{"formula": "BiSeI", "sg": "Pmmn, no. 59", "xc": "r2SCAN+rVV10 with independent particles and r2SCAN+rVV10's gap, where absorption reaches 1 per μm", "optical absorption edge taken at α = 1 μm⁻¹ [eV]": 1.07}
{"formula": "Bi3SbBrCl3", "sg": "C2/m, no. 12", "xc": "r2SCAN+rVV10", "ρ [g/cm³]": 6.09, "cohesion energy [eV atom⁻¹]": 2.70}
{"formula": "Nb3Te4", "sg": "P63/m, no. 176", "xc": "PBEsol", "PBEsol orientation-averaged coefficient of linear thermal expansion α at 300 K in the full quasiharmonic approximation [ppm/°C]": 9.1, "fraction of the positive thermal expansion canceled by negative-Grüneisen modes at 300 K (PBEsol) [%]": 0.0}
{"formula": "KZn(BH4)3", "sg": "R3, no. 146", "xc": "r2SCAN+rVV10", "enthalpy of formation [eV atom⁻¹]": -0.20}